DFT results

LDA run on NiRuSi4 [P4/nmm], 2:2 superlattice finished: density of states within about 0.4 eV of the Fermi level = 0.358 states/eV per atom
RPBE run on In2MnAlO6 [P-6m2], 1:1 superlattice finished: density of states within about 0.4 eV of the Fermi level = 0.088 states/eV per atom, spin polarisation near the Fermi level = -0.63 %, largest spin moment on one atom = 3.385 μB
PBE run on Ni2Pt2GeSi3 [Pm], 1:1 superlattice finished: density of states within about 0.4 eV of the Fermi level = 0.342 states/eV per atom
PBE run on FeSb2 [Pnnm] (remark: doubtful) finished: density of states within about 0.4 eV of the Fermi level = 0.661 states/eV per atom, spin polarisation near the Fermi level = -49.97 %
PBEsol run on RuCoNi [P3m1] finished: density of states within about 0.4 eV of the Fermi level = 1.479 states/eV per atom, spin polarisation near the Fermi level = -19.83 %, largest spin moment on one atom = 1.540 μB
rSCAN run on Fe2CoPt3NiRh [Pmm2], 1 + 1 superlattice finished: density of states within about 0.4 eV of the Fermi level = 0.581 states/eV per atom, spin polarisation near the Fermi level = -23.95 %, largest spin moment on one atom = 3.357 μB
PBE run on PdIrCo4Pt2 [P2/m], 1:1 superlattice finished: density of states within about 0.4 eV of the Fermi level = 1.126 states/eV per atom, spin polarisation near the Fermi level = -53.77 %, largest spin moment on one atom = 1.976 μB
PBE run on PtCd2Zn [Pmm2] finished: density of states within about 0.4 eV of the Fermi level = 0.341 states/eV per atom
PBE+D3(BJ) run on AlVS4 [P2/m] finished: density of states within about 0.4 eV of the Fermi level = 0.423 states/eV per atom
PBE run on ZrNbCN [Pmm2], 4:4 superlattice finished: density of states within about 0.4 eV of the Fermi level = 0.388 states/eV per atom
PBE run on TaVNb2N4 [Pmm2], 1 + 1 superlattice finished: density of states within about 0.4 eV of the Fermi level = 0.137 states/eV per atom
r2SCAN run on MoVTeSSe2 [P3m1], 1:1 superlattice finished: density of states within about 0.4 eV of the Fermi level = 0.160 states/eV per atom, spin polarisation near the Fermi level = -33.34 %, largest spin moment on one atom = 1.058 μB
LDA run on HfZrH4 [R-3m] finished: density of states within about 0.4 eV of the Fermi level = 0.298 states/eV per atom
PBE run on Nb3Sb [Pm-3n] finished: density of states within about 0.4 eV of the Fermi level = 0.608 states/eV per atom
PW91 run on Ni2GeSi [Pmm2] finished: density of states within about 0.4 eV of the Fermi level = 0.317 states/eV per atom
optB86b-vdW run on Ti2CoRuPt2Cu2 [Pmmm], 2:2 superlattice (remark: doubtful) finished: density of states within about 0.4 eV of the Fermi level = 0.486 states/eV per atom
PBE run on CuIr [P4/nmm], 2:2 superlattice finished: density of states within about 0.4 eV of the Fermi level = 0.754 states/eV per atom, shear modulus (Hill average) = 102.1 GPa, Young's modulus (Hill average) = 264.0 GPa, Drude plasma energy (mean over directions) = 4.675 eV, Drude plasma energy (in the basal plane) = 4.682 eV, Drude plasma energy (along c) = 4.661 eV
PBE run on HfZr [P-3m1], 2:2 superlattice finished: density of states within about 0.4 eV of the Fermi level = 1.009 states/eV per atom, Drude plasma energy (mean over directions) = 3.820 eV, Drude plasma energy (in the basal plane) = 3.848 eV, Drude plasma energy (along c) = 3.763 eV, resistivity times mean free path, ρλ (mean over directions) = 14.98 10⁻¹⁶ Ω m², resistivity times mean free path, ρλ (in the basal plane) = 15.56 10⁻¹⁶ Ω m²
LDA run on MoWGe2Si2 [Amm2], 1:1 superlattice finished: density of states within about 0.4 eV of the Fermi level = 0.195 states/eV per atom
PBE run on TiNbCuRuAl4 [Pmm2], 1:1 superlattice finished: density of states within about 0.4 eV of the Fermi level = 0.610 states/eV per atom
LAK run on TaNbCN [Pmma], 1:1 superlattice finished: density of states within about 0.4 eV of the Fermi level = 0.393 states/eV per atom
PBEsol run on Fe2Rh2N [P4/mmm] finished: density of states within about 0.4 eV of the Fermi level = 0.956 states/eV per atom, spin polarisation near the Fermi level = -19.75 %, largest spin moment on one atom = 2.758 μB
PW91 run on HfTiCN [P3m1], 1:1 superlattice finished: density of states within about 0.4 eV of the Fermi level = 0.362 states/eV per atom
LDA run on CoNiCu2 [P3m1] finished: density of states within about 0.4 eV of the Fermi level = 0.937 states/eV per atom, spin polarisation near the Fermi level = -55.01 %, largest spin moment on one atom = 1.600 μB
PBEsol run on SnGePAs [Cm] finished: density of states within about 0.4 eV of the Fermi level = 0.271 states/eV per atom
PBEsol run on TiSe [Pnma] (remark: doubtful: the average over energy may be far from the value at the Fermi level itself, and can even change the other way) finished: density of states within about 0.4 eV of the Fermi level = 0.615 states/eV per atom
LDA run on Hf2Co4SiGe [P4/mmm], 1:1 superlattice finished: density of states within about 0.4 eV of the Fermi level = 0.753 states/eV per atom
PBEsol run on InGaNAs [Pc], 2:2 superlattice finished: density of states within about 0.4 eV of the Fermi level = 0.170 states/eV per atom
PBEsol run on HfZrW2C2 [P3m1], 1:1 superlattice finished: density of states within about 0.4 eV of the Fermi level = 0.515 states/eV per atom
rev-vdW-DF2 run on WN [P6_3/mmc] finished: density of states within about 0.4 eV of the Fermi level = 0.417 states/eV per atom
PBEsol run on Ni2SbAs [P-6m2] finished: density of states within about 0.4 eV of the Fermi level = 0.542 states/eV per atom
PBE run on NbW2CrP2 [P4mm] finished: density of states within about 0.4 eV of the Fermi level = 0.552 states/eV per atom